DFT results

[LAK on r2SCAN geometries] amorphous In-Zn-O with In:Zn = 1:5, Zn atom (bonded to 4 O; 3.64 Å from the defect) at an O vacancy (charge +2; the missing O was bonded to 3 In and 1 Zn; nearest metals In at 2.3 Å, In at 2.4 Å, In at 2.7 Å, Zn at 2.8 Å and Zn at 3.2 Å) (remark: such values missed their lab check; a learned potential made the glass; the sign means little, as η is near 1): ⁶⁷Zn quadrupole coupling C_Q (eQV_zz/h) = 11.9 MHz